Calculated properties

We ran r2SCAN+U+rVV10 on Cu2 O4 Si1 (P4₂/nnm) and found that its magnetization M is 0.00 μ_B/atom.
When zinc orthosilicate (Fd3̄m) is calculated with HSE06, the magnetization M is 0.00 μ_B/atom.
When BaM (P6₃mc) is calculated with HSE06 (remark: the magnetic order is undecided), the magnetization M is 0.62 μ_B/atom. In the lab, BaFe12O19 (M-type hexaferrite, magnetoplumbite, P63/mmc) shows a saturation moment per atom of 0.625 μB.
When CaFeAlGe2 (P3m1) is calculated with r2SCAN, the magnetization M is 0.00 μ_B/atom.